[HSE] zinc beryllium sulfide (ZnBeS2) (R3m, rhombohedral): calculated energy band gap = 3.89 eV
[HSE] La2NCl3 (Ibam): calculated energy band gap = 4.61 eV
[r2SCAN+U] strontium lanthanum nickel oxide (SrLaNiO4) (I4mm, tetragonal): calculated energy band gap = 0.00 eV
[HSE06 with spin-orbit coupling] ordered CsBa0.5Sr0.5I3 (C2/m, monoclinic): calculated energy band gap = 4.28 eV